First-principles data

Within DFT (r2SCAN), krutaite (CuSe<sub>2</sub>) (r2SCAN lattice parameters and atomic positions) is found to have a Sharvin conductance per unit area through the (001) plane of 0.469 ×10¹⁵ S/m², a Sharvin conductance per unit area through the (110) plane of 0.486 ×10¹⁵ S/m² and a Sharvin conductance per unit area through the (111) plane of 0.509 ×10¹⁵ S/m².

Within hybrid DFT (HSE06), HfMoSi in Pnma (r2SCAN structure, axes b < a < c) is found to have a Sharvin conductance per unit area through the (001) plane of 0.314 ×10¹⁵ S/m², a Sharvin conductance per unit area through the (100) plane of 0.320 ×10¹⁵ S/m², a Sharvin conductance per unit area through the (010) plane of 0.278 ×10¹⁵ S/m², a Sharvin conductance per unit area through the (110) plane of 0.292 ×10¹⁵ S/m², a Sharvin conductance per unit area through the (101) plane of 0.314 ×10¹⁵ S/m² and a Sharvin conductance per unit area through the (011) plane of 0.282 ×10¹⁵ S/m².

Within DFT (r2SCAN), BaCu<sub>2</sub>P<sub>4</sub> in Fddd (structure optimized with r2SCAN, axes chosen so that c > b > a) is found to have a Sharvin conductance per unit area through the (111) plane of 0.0759 ×10¹⁵ S/m².

Within r²SCAN with spin–orbit coupling, bcc V (remark: not checked against measurements) is found to have a Sharvin conductance per unit area through the (001) plane of 2.19 ×10¹⁵ S/m², a Sharvin conductance per unit area through the (110) plane of 2.11 ×10¹⁵ S/m², a Sharvin conductance per unit area through the (111) plane of 2.11 ×10¹⁵ S/m² and an orientation-averaged ballistic conductance per unit area of 2.13 ×10¹⁵ S/m².

Within r²SCAN with spin–orbit coupling, Ag<sub>2</sub>ScAl in Fm-3m (r2SCAN lattice parameters and atomic positions) is found to have a Sharvin conductance per unit area through the (001) plane of 0.504 ×10¹⁵ S/m², a Sharvin conductance per unit area through the (110) plane of 0.520 ×10¹⁵ S/m² and a Sharvin conductance per unit area through the (111) plane of 0.556 ×10¹⁵ S/m².

Within RPBE, Mo2CoB2 in Immm (remark: not checked against measurements) is found to have a Sharvin conductance per unit area through the (001) plane of 0.558 ×10¹⁵ S/m², a Sharvin conductance per unit area through the (100) plane of 0.688 ×10¹⁵ S/m², a Sharvin conductance per unit area through the (010) plane of 0.766 ×10¹⁵ S/m², a Sharvin conductance per unit area through the (110) plane of 0.709 ×10¹⁵ S/m², a Sharvin conductance per unit area through the (101) plane of 0.671 ×10¹⁵ S/m² and a Sharvin conductance per unit area through the (011) plane of 0.716 ×10¹⁵ S/m².

Within r²SCAN with spin–orbit coupling, Pd3As in I-4 (r2SCAN structure) is found to have a Sharvin conductance per unit area through the (001) plane of 0.388 ×10¹⁵ S/m², a Sharvin conductance per unit area through the (100) plane of 0.240 ×10¹⁵ S/m², a Sharvin conductance per unit area through the (110) plane of 0.244 ×10¹⁵ S/m², a Sharvin conductance per unit area through the (101) plane of 0.369 ×10¹⁵ S/m² and a Sharvin conductance per unit area through the (111) plane of 0.354 ×10¹⁵ S/m².

Within LAK, L21 Ru<sub>2</sub>NbAl (remark: not checked against measurements; it has a gap in HSE06, so may be no metal) is found to have a Sharvin conductance per unit area through the (001) plane of 0.0160 ×10¹⁵ S/m², a Sharvin conductance per unit area through the (110) plane of 0.0164 ×10¹⁵ S/m², a Sharvin conductance per unit area through the (111) plane of 0.0167 ×10¹⁵ S/m² and an orientation-averaged ballistic conductance per unit area of 0.0164 ×10¹⁵ S/m².

Within hybrid DFT (HSE06), Li<sub>2</sub>RhAl in F-43m (r2SCAN lattice parameters and atomic positions) is found to have a Sharvin conductance per unit area through the (001) plane of 0.819 ×10¹⁵ S/m², a Sharvin conductance per unit area through the (110) plane of 0.770 ×10¹⁵ S/m² and a Sharvin conductance per unit area through the (111) plane of 0.779 ×10¹⁵ S/m².

LaPtAl in Pnma (r²SCAN geometry, b < a < c setting) was studied in hybrid DFT (HSE06), where its Sharvin conductance per unit area through the (001) plane equals 0.189 ×10¹⁵ S/m², its Sharvin conductance per unit area through the (100) plane equals 0.232 ×10¹⁵ S/m², its Sharvin conductance per unit area through the (010) plane equals 0.240 ×10¹⁵ S/m², its Sharvin conductance per unit area through the (110) plane equals 0.257 ×10¹⁵ S/m², its Sharvin conductance per unit area through the (101) plane equals 0.221 ×10¹⁵ S/m² and its Sharvin conductance per unit area through the (011) plane equals 0.232 ×10¹⁵ S/m².

Al in Fm-3m was studied in LAK (remark: not checked against measurements), where its Sharvin conductance per unit area through the (001) plane equals 1.44 ×10¹⁵ S/m², its Sharvin conductance per unit area through the (110) plane equals 1.34 ×10¹⁵ S/m², its Sharvin conductance per unit area through the (111) plane equals 1.37 ×10¹⁵ S/m² and its orientation-averaged ballistic conductance per unit area equals 1.38 ×10¹⁵ S/m².

Within r²SCAN with spin–orbit coupling, YAuSn in P6<sub>3</sub>mc (r2SCAN lattice parameters and atomic positions) is found to have a Sharvin conductance per unit area through the (0001) plane of 0.0449 ×10¹⁵ S/m², a Sharvin conductance per unit area through the (10-10) plane of 0.0662 ×10¹⁵ S/m², a Sharvin conductance per unit area through the (11-20) plane of 0.0684 ×10¹⁵ S/m² and a Sharvin conductance per unit area through the (10-11) plane of 0.0632 ×10¹⁵ S/m².

Zr<sub>4</sub>NiP in P4/mcc (r2SCAN lattice parameters and atomic positions) was studied in r²SCAN with spin–orbit coupling, where its Sharvin conductance per unit area through the (001) plane equals 0.433 ×10¹⁵ S/m², its Sharvin conductance per unit area through the (100) plane equals 0.367 ×10¹⁵ S/m², its Sharvin conductance per unit area through the (110) plane equals 0.373 ×10¹⁵ S/m², its Sharvin conductance per unit area through the (101) plane equals 0.430 ×10¹⁵ S/m² and its Sharvin conductance per unit area through the (111) plane equals 0.421 ×10¹⁵ S/m².

Pt<sub>3</sub>Si in Pnma (r2SCAN-relaxed structure, c < a < b) was studied in DFT (PBEsol), where its Sharvin conductance per unit area through the (111) plane equals 0.253 ×10¹⁵ S/m².

CaIrSn<sub>2</sub> in Cmcm (structure optimized with r2SCAN, axes chosen so that b > c > a) was studied in LAK, where its Sharvin conductance per unit area through the (111) plane equals 0.410 ×10¹⁵ S/m².

La<sub>2</sub>IrIn<sub>8</sub> in P4/mmm (r2SCAN lattice parameters and atomic positions) was studied in LAK, where its Sharvin conductance per unit area through the (001) plane equals 0.265 ×10¹⁵ S/m², its Sharvin conductance per unit area through the (100) plane equals 0.462 ×10¹⁵ S/m², its Sharvin conductance per unit area through the (110) plane equals 0.484 ×10¹⁵ S/m², its Sharvin conductance per unit area through the (101) plane equals 0.450 ×10¹⁵ S/m² and its Sharvin conductance per unit area through the (111) plane equals 0.471 ×10¹⁵ S/m².

Within r²SCAN with spin–orbit coupling, Ti<sub>2</sub>TlC MAX phase (r2SCAN lattice parameters and atomic positions) is found to have a Sharvin conductance per unit area through the (0001) plane of 0.147 ×10¹⁵ S/m², a Sharvin conductance per unit area through the (10-10) plane of 0.438 ×10¹⁵ S/m², a Sharvin conductance per unit area through the (11-20) plane of 0.420 ×10¹⁵ S/m² and a Sharvin conductance per unit area through the (10-11) plane of 0.432 ×10¹⁵ S/m².

MgGa<sub>2</sub> in P6<sub>3</sub>/mmc (r2SCAN lattice parameters and atomic positions) was studied in DFT (r2SCAN), where its Sharvin conductance per unit area through the (0001) plane equals 0.357 ×10¹⁵ S/m², its Sharvin conductance per unit area through the (10-10) plane equals 0.452 ×10¹⁵ S/m², its Sharvin conductance per unit area through the (11-20) plane equals 0.466 ×10¹⁵ S/m² and its Sharvin conductance per unit area through the (10-11) plane equals 0.444 ×10¹⁵ S/m².

Within r²SCAN with spin–orbit coupling, BaIrIn4 in Pmma (r2SCAN structure, axes b < c < a) is found to have a Sharvin conductance per unit area through the (001) plane of 0.193 ×10¹⁵ S/m², a Sharvin conductance per unit area through the (100) plane of 0.200 ×10¹⁵ S/m², a Sharvin conductance per unit area through the (010) plane of 0.299 ×10¹⁵ S/m², a Sharvin conductance per unit area through the (110) plane of 0.290 ×10¹⁵ S/m², a Sharvin conductance per unit area through the (101) plane of 0.210 ×10¹⁵ S/m² and a Sharvin conductance per unit area through the (011) plane of 0.289 ×10¹⁵ S/m².

Within r²SCAN with spin–orbit coupling, Li<sub>2</sub>BaMg<sub>2</sub>Ge<sub>2</sub> in R-3m (r2SCAN lattice parameters and atomic positions) (remark: its Fermi surface is small, so slight doping could change this greatly) is found to have a Sharvin conductance per unit area through the (0001) plane of 0.0253 ×10¹⁵ S/m², a Sharvin conductance per unit area through the (10-10) plane of 0.0255 ×10¹⁵ S/m², a Sharvin conductance per unit area through the (11-20) plane of 0.0253 ×10¹⁵ S/m² and a Sharvin conductance per unit area through the (10-11) plane of 0.0253 ×10¹⁵ S/m².

Within LAK, NbRhSi in Pnma (r²SCAN geometry, b < a < c setting) is found to have a Sharvin conductance per unit area through the (111) plane of 0.152 ×10¹⁵ S/m².

NiSb<sub>2</sub> in Pnnm (r2SCAN-relaxed structure, c < a < b) was studied in LAK, where its Sharvin conductance per unit area through the (001) plane equals 0.496 ×10¹⁵ S/m², its Sharvin conductance per unit area through the (100) plane equals 0.449 ×10¹⁵ S/m², its Sharvin conductance per unit area through the (010) plane equals 0.438 ×10¹⁵ S/m², its Sharvin conductance per unit area through the (110) plane equals 0.459 ×10¹⁵ S/m², its Sharvin conductance per unit area through the (101) plane equals 0.502 ×10¹⁵ S/m² and its Sharvin conductance per unit area through the (011) plane equals 0.483 ×10¹⁵ S/m².

Y<sub>5</sub>Pd<sub>2</sub>In<sub>4</sub> in Pbam (r2SCAN-relaxed structure, c < a < b) was studied in DFT (PBEsol), where its Sharvin conductance per unit area through the (001) plane equals 0.398 ×10¹⁵ S/m², its Sharvin conductance per unit area through the (100) plane equals 0.264 ×10¹⁵ S/m², its Sharvin conductance per unit area through the (010) plane equals 0.213 ×10¹⁵ S/m², its Sharvin conductance per unit area through the (110) plane equals 0.258 ×10¹⁵ S/m², its Sharvin conductance per unit area through the (101) plane equals 0.395 ×10¹⁵ S/m² and its Sharvin conductance per unit area through the (011) plane equals 0.397 ×10¹⁵ S/m².

TaRhSi in Pnma (r²SCAN geometry, b < a < c setting) was studied in hybrid DFT (HSE06), where its Sharvin conductance per unit area through the (001) plane equals 0.121 ×10¹⁵ S/m², its Sharvin conductance per unit area through the (100) plane equals 0.116 ×10¹⁵ S/m², its Sharvin conductance per unit area through the (010) plane equals 0.153 ×10¹⁵ S/m², its Sharvin conductance per unit area through the (110) plane equals 0.143 ×10¹⁵ S/m², its Sharvin conductance per unit area through the (101) plane equals 0.116 ×10¹⁵ S/m² and its Sharvin conductance per unit area through the (011) plane equals 0.148 ×10¹⁵ S/m².

YGe3 in Cmcm (r2SCAN structure, axes c < a < b) was studied in DFT (r2SCAN), where its Sharvin conductance per unit area through the (001) plane equals 0.565 ×10¹⁵ S/m², its Sharvin conductance per unit area through the (100) plane equals 0.546 ×10¹⁵ S/m², its Sharvin conductance per unit area through the (010) plane equals 0.226 ×10¹⁵ S/m², its Sharvin conductance per unit area through the (110) plane equals 0.540 ×10¹⁵ S/m², its Sharvin conductance per unit area through the (101) plane equals 0.525 ×10¹⁵ S/m² and its Sharvin conductance per unit area through the (011) plane equals 0.558 ×10¹⁵ S/m².

rock-salt SnSb (r2SCAN lattice parameters and atomic positions) was studied in hybrid DFT (HSE06) (remark: without dispersion, so weakly bound layers or chains may lie too far apart), where its Sharvin conductance per unit area through the (001) plane equals 0.665 ×10¹⁵ S/m², its Sharvin conductance per unit area through the (110) plane equals 0.765 ×10¹⁵ S/m² and its Sharvin conductance per unit area through the (111) plane equals 0.817 ×10¹⁵ S/m².

Within LAK, ZrRhSn in P-62c (r2SCAN lattice parameters and atomic positions) is found to have a Sharvin conductance per unit area through the (0001) plane of 0.360 ×10¹⁵ S/m², a Sharvin conductance per unit area through the (10-10) plane of 0.111 ×10¹⁵ S/m², a Sharvin conductance per unit area through the (11-20) plane of 0.114 ×10¹⁵ S/m² and a Sharvin conductance per unit area through the (10-11) plane of 0.248 ×10¹⁵ S/m².

Within LAK, CuBe<sub>2</sub> in Fd-3m (remark: not checked against measurements) is found to have a Sharvin conductance per unit area through the (001) plane of 0.569 ×10¹⁵ S/m², a Sharvin conductance per unit area through the (110) plane of 0.556 ×10¹⁵ S/m², a Sharvin conductance per unit area through the (111) plane of 0.548 ×10¹⁵ S/m² and an orientation-averaged ballistic conductance per unit area of 0.559 ×10¹⁵ S/m².

Within DFT (PBEsol), TaRuB in Pmma (r²SCAN geometry, b < c < a setting) is found to have a Sharvin conductance per unit area through the (001) plane of 0.211 ×10¹⁵ S/m², a Sharvin conductance per unit area through the (100) plane of 0.416 ×10¹⁵ S/m², a Sharvin conductance per unit area through the (010) plane of 0.897 ×10¹⁵ S/m², a Sharvin conductance per unit area through the (110) plane of 0.870 ×10¹⁵ S/m², a Sharvin conductance per unit area through the (101) plane of 0.289 ×10¹⁵ S/m² and a Sharvin conductance per unit area through the (011) plane of 0.806 ×10¹⁵ S/m².

La<sub>2</sub>CCl in R-3m (r2SCAN lattice parameters and atomic positions) was studied in LAK, where its Sharvin conductance per unit area through the (0001) plane equals 0.182 ×10¹⁵ S/m², its Sharvin conductance per unit area through the (10-10) plane equals 0.417 ×10¹⁵ S/m², its Sharvin conductance per unit area through the (11-20) plane equals 0.424 ×10¹⁵ S/m² and its Sharvin conductance per unit area through the (10-11) plane equals 0.413 ×10¹⁵ S/m².

Within r²SCAN with spin–orbit coupling, Heusler ScPd<sub>2</sub>Sn in Fm-3m (r2SCAN lattice parameters and atomic positions) is found to have a Sharvin conductance per unit area through the (001) plane of 0.495 ×10¹⁵ S/m², a Sharvin conductance per unit area through the (110) plane of 0.538 ×10¹⁵ S/m² and a Sharvin conductance per unit area through the (111) plane of 0.555 ×10¹⁵ S/m².

Within DFT (PBEsol), Y<sub>2</sub>Pt in Pnma (r²SCAN geometry, b < a < c setting) is found to have a Sharvin conductance per unit area through the (111) plane of 0.398 ×10¹⁵ S/m².